{"compound": "Ca3Hf2ZrN6", "space_group": "#12", "method": "AM05", "direction-averaged hole mass m_h (harmonic mean) [m_e]": 0.388}
{"compound": "HgZrF6", "space_group": "#148", "method": "TASK", "remark": "doubtful", "direction-averaged hole mass m_h (harmonic mean) [m_e]": 1.134}
{"compound": "LuSbO4", "space_group": "#88", "method": "r²SCAN", "remark": "doubtful", "direction-averaged hole mass m_h (harmonic mean) [m_e]": 3.126}
{"compound": "LuAlCO", "space_group": "#186", "method": "vdW-DF2", "direction-averaged hole mass m_h (harmonic mean) [m_e]": 0.571}
{"compound": "Al2CO", "space_group": "R-3m", "method": "WC", "direction-averaged hole mass m_h (harmonic mean) [m_e]": 0.614}
{"compound": "AgHg2GaSeS3", "space_group": "#8", "method": "HSE06", "direction-averaged hole mass m_h (harmonic mean) [m_e]": 0.324, "excess enthalpy over a mechanical mixture of I-42m AgHg2GaSe4 and I-42m AgHg2GaS4 [meV atom⁻¹]": 3.241}
{"compound": "Na2InAlSe3S", "space_group": "#1", "method": "PBEsol", "direction-averaged hole mass m_h (harmonic mean) [m_e]": 0.593, "Voigt–Reuss–Hill shear modulus [GPa]": 8.52, "Hill Young's modulus E_H [GPa]": 23.14, "highest zone-center phonon frequency of the computed cell [cm-1]": 422.5, "excess enthalpy over a mechanical mixture of I-4 Na2InAlSe4 and I-4 Na2InAlS4 [meV atom⁻¹]": 0.645, "Poisson's ratio (Hill)": 0.358}
{"compound": "LiSr2CuSb2", "space_group": "#187", "method": "PBEsol", "remark": "doubtful: the gap is so narrow that the bands may be inverted", "direction-averaged hole mass m_h (harmonic mean) [m_e]": 0.117}
{"compound": "B4AsP3", "space_group": "#8", "method": "GFN1-xTB (tight binding)", "direction-averaged hole mass m_h (harmonic mean) [m_e]": 0.283, "Voigt–Reuss–Hill shear modulus [GPa]": 135.3, "Hill Young's modulus E_H [GPa]": 316.3, "highest zone-center phonon frequency of the computed cell [cm-1]": 767.5, "excess enthalpy over a mechanical mixture of P63mc BAs and P63mc BP [meV atom⁻¹]": 13.48, "Poisson's ratio (Hill)": 0.169}
{"compound": "AgTlGeCl6", "space_group": "P312", "method": "TASK", "remark": "doubtful", "direction-averaged hole mass m_h (harmonic mean) [m_e]": 2.709}
{"compound": "KLi2LaP2", "space_group": "#164", "method": "LDA", "direction-averaged hole mass m_h (harmonic mean) [m_e]": 0.424, "Voigt–Reuss–Hill shear modulus [GPa]": 30.88, "Hill Young's modulus E_H [GPa]": 73.23, "C11 [GPa]": 105.2, "C12 [GPa]": 13.64}
{"compound": "CuAuV2O6", "space_group": "R3", "method": "r2SCAN+rVV10", "remark": "doubtful: it relaxed to a cell whose proportions differ from the given one's by over 8%", "direction-averaged hole mass m_h (harmonic mean) [m_e]": 2.533, "excess enthalpy over a mechanical mixture of R-3 CuVO3 and R-3 AuVO3 [meV atom⁻¹]": 42.41}